{"compound": "CoSi₂", "space_group": "Fm3̄m", "system": "random substitution of cobalt by fluorine, Co-site fraction 17%, overall site fraction 5.8/100", "method": "PBEsol", "remark": "many defects may have changed form on relaxing; not fully relaxed", "minimum interatomic distance r_min for F-F pairs [Å]": 3.81, "shortest F–Co distance [Å]": 2.78, "shortest F–Si distance [Å]": 1.67, "minimum interatomic distance r_min for Co-Co pairs [Å]": 3.58, "shortest Co–Si distance [Å]": 2.17, "minimum interatomic distance r_min for Si-Si pairs [Å]": 2.36}
{"compound": "hydroxylated m-HfO₂(001) (7.6 bridging OH nm⁻²)", "system": "reaction O-AlMe(OiPr)* + H2O → O-Al(OH)(OiPr)* + CH4 (co-reactant's ligand exchange; following O-H* + AlMe2(OiPr) → O-AlMe(OiPr)* + CH4; the grafted Al is bonded to two O and one OH of the surface), simulation box cross-sectional area: 1.06 nm2", "method": "transition-state theory on rev-vdW-DF2//r²SCAN+rVV10", "remark": "r2SCAN+rVV10 missed its lab check on barriers; the barrier may be largely the molecule's release from another site", "log10 of the reaction rate per free site (s⁻¹) from the gas phase at 1 Torr and 200 °C": 1.3, "log10 of the reaction rate per free site (s⁻¹) from the gas phase at 1 Torr and 300 °C": 1.5, "log10 of the reaction rate per free site (s⁻¹) from the gas phase at 1 Torr and 400 °C": 1.7, "base-10 log of the elementary-step rate constant, in s⁻¹, from the adsorbed initial state at 100 °C": -0.1, "base-10 log of the elementary-step rate constant, in s⁻¹, from the adsorbed initial state at 200 °C": 2.8, "base-10 log of the elementary-step rate constant, in s⁻¹, from the adsorbed initial state at 300 °C": 4.6}
{"compound": "2H-MoSe₂", "system": "Ag dopant on a Mo site (AgMo)", "method": "r²SCAN+rVV10 with HSE06 band edges", "remark": "a further charge may be stable", "most positive stable charge state [e]": 1}
{"compound": "Pt(CH₃)₂(CO)₂ on the (111) surface of platinum", "method": "r²SCAN+rVV10//rev-vdW-DF2", "remark": "the same calculation in rev-vdW-DF2 missed its lab check", "adsorption energy E_ads (negative = bound) [eV]": -3.23, "formation energy relative to Pt(s), CH₄(g), H₂O(g) and H₂(g) [eV]": 3.77}
{"compound": "one Xe atom on free-standing monolayer h-BN with a 13-atom hole (the three rings about one B) whose 9 rim atoms each carry one H", "method": "RPBE-D3(0) on r²SCAN+rVV10 geometries", "remark": "r2SCAN+rVV10 missed its lab check on the few such cases measured; partly strain, at r2SCAN+rVV10's lattice constant", "activation energy for permeation from the physisorbed state [eV]": 0.058}
{"compound": "the reaction BHF* → BH* + F* on Ir(100)", "method": "harmonic transition-state theory on optB88-vdW//rev-vdW-DF2", "remark": "the same calculation in rev-vdW-DF2 missed its lab check on barriers", "log10(k1/s⁻¹), forward step, T = 200 °C": 4.2, "log10(k1/s⁻¹), forward step, T = 300 °C": 5.5, "log10(k1/s⁻¹), forward step, T = 400 °C": 6.5, "lg(k_rev/s⁻¹) at 300 °C, site-normalised, unit coverages": 6.6}
{"compound": "Mo(110)-(2×1)-O (θ = 1/2, 3-fold hollow sites)", "system": "Cl atom (in Cl4W; bonded to W, and to Mo of the surface) of reacted WCl5 (split into Cl4W (on Mo and O) and Cl (on Mo)), at a coverage of 0.89/nm²", "method": "RPBE ΔSCF on r²SCAN+rVV10 geometries", "remark": "its lab check passed, but had no case like this; other products may be lower", "Cl 2p3/2 binding energy (referenced to the Fermi level, calibrated to one measured line) [eV]": 198.90}
{"compound": "RuO2 adsorbed on Al/Ru-terminated RuAl(110)", "method": "rev-vdW-DF2", "shortest adsorbate-surface Ru-Ru bond length [Å]": 2.25, "shortest Ru-Al distance (adsorbate Ru, surface Al) [Å]": 2.42, "shortest O-Al distance (adsorbate O, surface Al) [Å]": 1.83, "shortest O-Ru distance (adsorbate O, surface Ru) [Å]": 2.06, "longest Ru–O bond in the adsorbed species [Å]": 2.19}
{"compound": "clean (110) surface of In₀.₅Ga₀.₅As", "system": "etch step (*As)2(*AsBr)InBr → the surface without it + InBr(g) (InBr leaving; once the site has reacted with 1 Br2), periodic surface cell, 1.46 nm² in area", "method": "RPBE//r²SCAN+rVV10", "remark": "not checked against measurements; the alloy is an ordered stand-in", "overall reaction energy to the desorbed products [eV]": 1.26, "desorption energy (E_des) of the gas-phase product [eV]": 0.42}
{"compound": "polar orthorhombic (Pca21) HfO2 with Sr on 6.25% of the cation sites and compensating vacancies on 3.12% of the O sites", "system": "(001) film at 0% biaxial strain, one quasi-random Hf30Sr2O62 cell, uniform polarization reversal with the polar and spacer layers swapping roles", "method": "PBEsol", "remark": "not checked against measurements", "barrier height for polarization switching [meV per formula unit]": 69.8, "ΔE(reversed − initial), same dopant site occupancy [meV per formula unit]": 53.6, "c-axis spontaneous polarization, half the polarization change on switching [μC/cm2]": 46.4}
{"compound": "Ru substituting for Al at the Σ5 (210)[001] symmetric tilt grain boundary in CsCl-type NiAl", "system": "2.73 solute atoms per nm²", "method": "r²SCAN + Landauer transport", "remark": "this method missed its lab check on pure metals' clean boundaries; may not be converged", "increase in resistance-area product over the clean boundary [fΩ m²]": 0.164, "Sharvin-corrected specific resistance [fΩ m²]": 0.981, "R̄ [%]": 50.0, "Landauer conductance per unit area [×10¹⁵ S/m²]": 0.5093}
{"compound": "EtCpRu(DMPD)/O₂/H₂ thermal ALD of Ru on Ru(101̄1)", "system": "doses: 10 Pa for 2 s then 100 Pa for 10 s then 100 Pa for 10 s, with 5 s purges, dmpd: 2,4-dimethylpentadienyl", "method": "a mean-field microkinetic model on r²SCAN+rVV10//rev-vdW-DF2 (worse than guessing on published processes)", "remark": "this model missed its lab check; the model has no sink for the precursor's carbon, so any that stays limits growth; saturation is unsure, as dense layers rebuild the surface; self-limited growth", "net GPC (Ru, 200 °C) [atoms/nm²]": 0.27, "net GPC (Ru, 300 °C) [atoms/nm²]": 1.1, "net GPC (Ru, 400 °C) [atoms/nm²]": 1.1}
{"compound": "a-InGaZnO (In:Ga:Zn = 4:1:1)", "system": "In atom (bonded to 6 O at 2.10 to 2.21 Å), quenched structure 7, no defects", "method": "r2SCAN", "remark": "such values missed their lab check, which had only other elements; a learned potential made the glass", "¹¹⁵In NMR quadrupolar coupling parameter C_Q [MHz]": -102, "quadrupolar asymmetry": 0.57}
{"compound": "Ni₂Si", "space_group": "Pnma", "system": "Be dopant on a Ni site (BeNi), energetically preferred site among the inequivalent ones", "method": "r2SCAN", "remark": "not checked against measurements", "solution energy of Be relative to bulk Be and bulk Ni [eV]": 0.76}
{"compound": "TiN", "space_group": "Fm-3m", "system": "interstitial In", "method": "PBEsol on r²SCAN geometries", "remark": "not checked against measurements; it pushes an atom of Ti off its site", "E_sol(In) vs. bulk In [eV]": 14.58}
{"compound": "Cu", "space_group": "Fm-3m", "system": "Mn-O pair (Mn on Cu's site and interstitial O), 108-site supercell", "method": "RPBE on rescaled r²SCAN geometries", "remark": "not checked against measurements", "binding energy of the lowest-energy configuration found (positive = attractive) [eV]": 0.485}
{"compound": "uncoated rutile-phase SnO₂(110)", "system": "ordered monolayer of the phosphonic acid C11H25O3P (R-PO(OH)2 → RPO3H* + H*, R = undecyl, H* on a surface anion)", "method": "BEEF-vdW on rev-vdW-DF2 geometries", "remark": "not checked against measurements; sensitive to the slab's thickness; a small difference, which magnifies errors; at one density or more, not every molecule is bonded to the surface; at one density or more, a proton has passed between the heads, so the equation gives their average form", "reaction energy per additional molecule as coverage goes from 3.11 to 4.66 nm⁻² (negative if favourable) [eV]": -1.3}
{"compound": "bilayer of α-In2Se3-type Ga2Te3 (fourfold side down) sliding from AbBcA BcCaB to AbBcA CaAbC stacking", "system": "anion positions in capital letters, lowest atomic plane first", "method": "r²SCAN+rVV10", "remark": "not checked against measurements", "magnitude of the dipole-induced potential step across an isolated α-In₂Se₃-type Ga₂Te₃ layer on this lattice [V]": 0.88}
{"compound": "gaseous C4H2", "system": "name: butadiyne", "method": "binary-encounter-Bethe (BEB) theory on G0W0 levels//ωB97X-D3(BJ)", "remark": "not checked against measurements", "electron energy at which the ionization cross section peaks [eV]": 72}
{"compound": "wurtzite GaN", "system": "vacancy-Ge pair (VN–GeGa), net magnetization 1 μB (q = +1), 0 μB (q = 0)", "method": "HSE06", "configuration coordinate displacement ΔQ for the +1/0 transition [amu^½ Å]": 2.09, "peak atomic displacement for the +1/0 charge-state pair [Å]": 0.12}
{"compound": "gaseous HfCl3(NCO)", "system": "name: trichloro(isocyanato)hafnium", "method": "CCSD(T)//ωB97X-D3(BJ)", "remark": "not checked against measurements", "IP_vert [eV]": 11.55, "ionization energy (adiabatic) [eV]": 11.12, "EA (vertical) [eV]": 0.47, "adiabatic EA [eV]": 1.19, "anion vertical electron detachment energy (VEDE) [eV]": 2.35}
{"compound": "InGaZnO4", "space_group": "P2/m", "system": "Hf on In's site next to a vacancy of In, Ga and Zn ordered in rows, charge -1, spin 1/2, on the In site with 6 O at a mean 2.19 Å and the In site with 6 O at a mean 2.19 Å, about C1 symmetry, nucleus: In with 6 O at 2.11 to 2.26 Å, 3.99 Å from the atom with the most spin", "method": "HSE06", "remark": "the isotropic part lacks core polarization", "¹¹⁵In hyperfine A-tensor eigenvalue with the smallest absolute value [MHz]": -2.74, "intermediate-magnitude principal value of the ¹¹⁵In hyperfine tensor [MHz]": -3.44, "largest-magnitude principal value of the ¹¹⁵In hyperfine tensor [MHz]": -3.49}
{"compound": "the aqueous cleavage of the Ti-O bond of Ti(OH)3-OTi(OH)3 (a cluster model of TiO2) by acetic acid", "system": "3 further explicit waters, etchant at 1 mol/L, a path on which the metal first binds the new group", "method": "LC-ωPBE-D3(BJ)/SMD//B3LYP-D4", "remark": "this method missed its lab check; the change with temperature is unreliable; rough, as its top isn't a saddle; B3LYP-D4 and ωB97M-V disagree, so the saddle may be misplaced; the metal has fewer neighbors than in many solids, so may react far more easily than its film; the metal may hold too few waters; ωB97M-V's barriers on metals are below measured ones; forms with a further bridge, which can be much lower, were left out", "lg(k/s⁻¹) per bond from Eyring theory at 80 °C and c(etchant) = 1 mol/L": 7.0}
{"compound": "the aqueous cleavage of the Si-N bond of Si(OSiH3)(NH2)2-NHSiH3 (a cluster model of silicon oxynitride) by H2PO4⁻", "system": "3 further explicit waters, etchant at 1 mol/L, associative path", "method": "ωB97M-V/C-PCM//B3LYP-D4", "remark": "this method missed its lab check; the change with temperature is unreliable; ωB97M-V's Si-N barriers are far below those from measured etch rates", "lg(k/s⁻¹) per bond from Eyring theory at 80 °C and c(etchant) = 1 mol/L": 4.9, "lg(k/s⁻¹) per bond from Eyring theory at 160 °C and c(etchant) = 1 mol/L": 4.5}
{"compound": "HfZrO₄", "space_group": "Pc", "system": "vacancy-Si pair (VO–SiHf), O site, CN = 2 Hf + 1 Zr, ⟨d⟩ = 2.11 Å, M = 0 μB (q = 0) and 1 μB (q = -1), metastable geometry for q = 0", "method": "HSE06", "remark": "such energies were too low in their lab check", "vertical photoionization energy for electron emission from charge state -1 [eV]": 2.03}
{"compound": "amorphous In-Zn oxide (In:Zn = 1:5)", "system": "O atom (bonded to 1 In and 3 Zn; 3.01 Å from the defect) at interstitial H (charge -1; as a hydroxyl; nearest metals Zn at 2.4 Å, Zn at 2.4 Å, Zn at 2.5 Å, Zn at 2.6 Å and Zn at 2.6 Å)", "method": "HSE06 on r²SCAN geometries", "remark": "such values missed their lab check; a learned potential made the glass; it may ionize in a larger cell; metals trap two of the electrons, and in HSE06 such forms are almost never as stable as charge +1; includes a lasting rearrangement of the glass", "¹⁷O quadrupolar coupling constant C_Q [MHz]": -2.53}
{"compound": "Ni₂Al₃", "space_group": "P3̄m1", "system": "Si dissolved, rich limits from the elemental reference phases or the onset of spontaneous vacancy formation, neglecting secondary compound phases", "method": "optB86b-vdW on r²SCAN geometries", "remark": "the same calculation in r2SCAN missed its lab check", "Q (V_Al mechanism, equilibrium, Ni-rich, from the most stable site) [eV]": 2.77, "equilibrium activation energy for diffusion by the Al vacancy mechanism, relative to its most stable site (Al-rich limit) [eV]": 3.80}
{"compound": "w-AlN", "system": "Si-Be pair (SiAl–BeAl), defect charge of 0", "method": "r2SCAN", "q_Bader(Al) for one atom 4.1 Å from the defect center [e]": 2.40, "q_Bader(Al) for one atom 4.6 Å from the defect center [e]": 2.40}
{"compound": "ZrSiO₄", "space_group": "I4₁/amd", "system": "N-F pair (NO–FO), charge -1, spin 1/2, about Cs symmetry, nucleus: N with 1 Si at 1.63 Å and 2 Zr at 2.06 to 2.15 Å, part of the defect, 4.63 Å from the atom with the most spin", "method": "DD-PBE0 on HSE06 geometries", "remark": "this charge is never the stable one", "¹⁴N isotropic hyperfine coupling constant [MHz]": -0.03, "dipolar hyperfine coupling T of ¹⁴N (A∥ = A_iso + 2T) [MHz]": 0.05, "e²Qq/h (¹⁴N) [MHz]": 0.65, "Voronoi spin population of the atom [electrons]": 0.000}
{"compound": "hydroxylated wurtzite ZnO(0001) (5.6 bridging OH/nm²)", "system": "O atom (in C4H13N2OSn; bonded to H and Sn, and to Zn of the surface; donating an H bond to O) of the adsorbed product of the step O-Sn(NMe2)3* + H2O → O-Sn(NMe2)2(OH)* + HNMe2 (earlier: Sn(NMe2)4 binds at O-H and loses NMe2 as HNMe2), at a coverage of 0.92/nm²", "method": "r²SCAN on r²SCAN+rVV10 geometries", "remark": "the slab has an unscreened polarization field; the product may have lower forms", "ground-state q_Bader(O) [e]": -1.29, "Bader charge on O in the core-hole state, including the charge of the hole [e]": -0.86, "adsorbate Bader electron gain in the core-hole state (overstates charge transfer)": 0.27}
{"compound": "association complex formed by ReF₆ and TiCl₄ in the gas phase before they exchange ligands to yield ReClF₅ and TiCl₃F", "system": "2S+1 = 2", "method": "ωB97X-D3(BJ)", "Ti–F distance (bond formed in the reaction) [Å]": 3.28, "Mayer bond order (MBO) of the Ti–F bond created during the reaction": 0.00}
{"compound": "a-InGaZnO (In:Ga:Zn = 1:2:1)", "system": "O atom (bonded to 1 In, 1 Ga and 2 Zn; 2.59 Å from the defect) at interstitial H (charge -1; as H on metal; nearest metals Ga at 1.6 Å, Zn at 2.6 Å, Ga at 2.8 Å, Zn at 2.9 Å and In at 3.0 Å)", "method": "r2SCAN", "remark": "such values missed their lab check; a learned potential made the glass; usually not the lowest form at this charge; includes a lasting rearrangement of the glass; the sign means little, as η is near 1", "¹⁷O quadrupolar coupling constant C_Q [MHz]": 2.61, "quadrupolar asymmetry": 0.92}